Simulation summary

rhombohedral AsBiSeTe₂ in R3m, rhombohedral | optB88-vdW | min. optical phonon freq. at Γ (imag. as negative): 39.76 cm-1
TiSiN2O in Cm | MACE-MPA-0 (machine-learned potential) | min. optical phonon freq. at Γ (imag. as negative): 130.8 cm-1
cubic CaTaFe₄ intermetallic in F4̄3m, cubic | MACE-MPA-0 (machine-learned potential) | min. optical phonon freq. at Γ (imag. as negative): 101.2 cm-1
MgMnAs2 in R3m | PET-OMat-S (machine-learned potential) | min. optical phonon freq. at Γ (imag. as negative): 46.38 cm-1
orthorhombic GeHfO₆Ti in Imm2, orthorhombic | MACE-MPA-0 (machine-learned potential) | min. optical phonon freq. at Γ (imag. as negative): -235.2 cm-1
tetragonal NbP (niobium monophosphide) in I4₁md, tetragonal, biaxially strained by -3% in the (110) plane | r2SCAN meta-GGA | min. optical phonon freq. at Γ (imag. as negative): 189.6 cm-1
CuTe (cupric telluride), ultrathin sheet, +1.5% in-plane biaxial strain | GGA-PBE | min. optical phonon freq. at Γ (imag. as negative): 69.11 cm-1
monoclinic ordered Sc₀.₅Al₀.₅N in C2/m, monoclinic, biaxially strained by -1.6% in the (010) plane | GGA-PBEsol | min. optical phonon freq. at Γ (imag. as negative): 239.4 cm-1 | mean high-frequency relative permittivity: 8.071
orthorhombic GaAl₂Sb₃ (gallium aluminum antimonide) in Imm2, orthorhombic | PET-MAD-S 1.6 (machine-learned potential) | min. optical phonon freq. at Γ (imag. as negative): 58.90 cm-1
orthorhombic Ge₂NbO₆Sc in Amm2, orthorhombic | GGA-PBE | min. optical phonon freq. at Γ (imag. as negative): 87.64 cm-1
chalcopyrite AgGaSe2 in I-42d, -3.6% biaxial strain in the (001) plane | GGA-PBEsol | min. optical phonon freq. at Γ (imag. as negative): 22.92 cm-1
monoclinic ordered Zr₀.₅Ti₀.₅O₂ in P2/c, monoclinic | GGA-PBEsol | min. optical phonon freq. at Γ (imag. as negative): 107.2 cm-1
zinc-blende ZnS, biaxially strained by -1.2% in the (001) plane | PET-OMat-S (machine-learned potential) | min. optical phonon freq. at Γ (imag. as negative): 263.9 cm-1
orthorhombic ordered InP₀.₂₅As₀.₇₅ in Pmm2, orthorhombic, biaxially strained by +1.2% in the (001) plane | PET-OMat-S (machine-learned potential) | min. optical phonon freq. at Γ (imag. as negative): 51.23 cm-1
PbO, sheet, +1% biaxial strain in its plane | GGA-PBE | min. optical phonon freq. at Γ (imag. as negative): 78.41 cm-1
monoclinic As₂S₃ (arsenious sulfide) in C2/m, monoclinic | rVV10 | min. optical phonon freq. at Γ (imag. as negative): 57.39 cm-1
orthorhombic TaW intermetallic in Cmmm, orthorhombic | PET-OMat-S (machine-learned potential) | min. optical phonon freq. at Γ (imag. as negative): 130.3 cm-1
tetragonal Ni₅Au₃ intermetallic in I4/mmm, tetragonal | EAM (force field) | min. optical phonon freq. at Γ (imag. as negative): 22.38 cm-1
tetragonal FeCo₂Pd intermetallic in P4mm, tetragonal | EAM (force field) | min. optical phonon freq. at Γ (imag. as negative): 122.5 cm-1
hexagonal C₃SiV₄ in P6₃/mmc, hexagonal, lattice parameters set to Nb₄C₃Si values | PET-MAD-S 1.6 (machine-learned potential) | min. optical phonon freq. at Γ (imag. as negative): 30.43 cm-1
NiCl₂ (nickelous chloride), ultrathin sheet | MACE-MPA-0+D3(BJ) (machine-learned potential) | min. optical phonon freq. at Γ (imag. as negative): 163.6 cm-1
cubic K₂TiCl₆ (potassium hexachlorotitanate(IV)) in Fm3̄m, cubic, lattice parameters set to Rb₂TiCl₆ values | GGA-PBE | min. optical phonon freq. at Γ (imag. as negative): -38.17 cm-1 | mean high-frequency relative permittivity: 3.009 | isotropically averaged refractive index n(λ → ∞): 1.734 | linear birefringence (e-ray index minus o-ray index): 0.000
CuAu-I Al₀.₅In₀.₅As, uniaxial [110] strain of +1.6% | GGA-PBEsol | min. optical phonon freq. at Γ (imag. as negative): 68.51 cm-1
trigonal ordered ZrSe₀.₅Te₁.₅ in P3m1, trigonal | PBE+D3(BJ) | min. optical phonon freq. at Γ (imag. as negative): 18.68 cm-1